Simulation summary

formula, symmetry, method, remark, total magnetic moment per atom [Bohr magnetons per atom]
BaLaFeO3, R-3m, r²SCAN+U, -, 0.00
LiAgRuF₆, #15, r2SCAN, the magnetic order is undecided, 0.00
Lu3Ni2Pb4, P-6, r2SCAN, -, 0.00
Mg2NbN3, C2/m, HSE06, -, 0.00
TiSiO4, F-43m, LDA, -, 0.00
K₂Pt₄Zn₃, #72, r2SCAN, -, 0.00
LiSc₄Sn₃, #162, PBE, -, 0.00
POCl₃, #62, r²SCAN+D4, -, 0.00
PbCu₂Sc₂O₅, #12, r²SCAN+rVV10, -, 0.00
Pb₂PtI₆, #14, r2SCAN, -, 0.00
CsRbFe₂O₄, #82, r2SCAN, -, 0.00
ZrTiGe, #139, r2SCAN, -, 0.00
Ca₂InF₇, #39, r2SCAN, -, 0.00
Cu₃Al₄ZrO₁₂, #204, r2SCAN, the magnetic order is undecided, 0.05
KCoFe3O7, P3, PBE+U, -, 0.00
Sm3Hg5, Cmcm, r2SCAN, 4f moments left out, 0.00
Mn₄Sb₃As, #194, r2SCAN, -, 1.87
thallous perrhenate, #141, r2SCAN, -, 0.00
Ag₂TeI₆, #12, r2SCAN, -, 0.00
YbSO₄, #63, r²SCAN+rVV10, -, 0.00
B₅C₂, #5, r2SCAN, -, 0.00
Na₂FeSiSe₄, #82, r2SCAN, -, 0.00
KLi₂AlF₆, #182, r2SCAN, -, 0.00
MnSbO₄, #109, r2SCAN, -, 0.67